At the HSE06 level, InAlNAs [P3m1] shows a calculated bandgap of 0.00 eV. At the revPBE level, ordered GeS0.2Te0.8(010) [Cm] (8.3 Å film) shows a calculated bandgap of 0.83 eV. At the PBE level, ordered Al0.75Ga0.25N [P-43m] (remark: doubtful: it includes the strain energy of another functional's geometry) shows an enthalpy of mixing ΔH_mix from the F-43m end members GaN and AlN of 1.146 meV/atom. At the LDA level, a neutral hydrogen interstitial defect (H_i) in cubic Laves phase V2Zr (24-atom cell, V-rich) (remark: doubtful: it includes the strain energy of another functional's geometry) shows a ΔE_f of -1.15 eV.